Simulation summary

Ni3 supported on trimethylsilylated α-cristobalite SiO2(101) with OSiMe3 and OH surface densities of 2.4 and 2.4 nm⁻², respectively, unreacted with the surface; rev-vdW-DF2 (remark: the same calculation in r2SCAN+rVV10 missed its lab check; an atom lies within the surface; may include a change of the surface itself; rests on an intact structure that is metastable against reacting with the surface); energy difference between heaped or upright and flat-lying structures (former minus latter): 0.13 eV
C in-diffusion at the Si-terminated (021) surface of C49-TiSi2, axes a < c < b, 1.2 C atoms/nm², from its most stable site on the surface to that up to 2.37 Å deep; BEEF-vdW on rescaled rev-vdW-DF2 geometries (remark: not checked against measurements; the real surface would probably be partly covered by its own adatoms); E_a (overall, without ZPE): 1.60 eV
amorphous In-Zn oxide (In:Zn = 2:1), O atom (of a hydroxyl; neighbours In at 2.11 Å (which has 5 O), In at 2.28 Å (6 O); H at 0.994 Å; 0.99 Å from the defect) at interstitial H (charge +1; as a hydroxyl; nearest metals Zn at 2.5 Å, In at 2.6 Å, In at 2.6 Å, Zn at 2.7 Å and In at 2.8 Å); r²SCAN (remark: such values missed their lab check; a learned potential made the glass; the sign means little, as η is near 1); C_Q (e²qQ/h) of ¹⁷O: 4.41 MHz; electric field gradient asymmetry parameter: 0.94
Al-site Zr near the a-ZrO2/a-Al2O3 interface, 1.0 Å into the amorphous Al2O3 from interface 1, at a site bonded to 5 O; HISS (remark: one site in one model; not converged with the cell's size; the same calculation in HSE06 missed its lab check); disproportionation energy U_eff for 2 D^q → D^(q+1) + D^(q−1), q = 0: -0.34 eV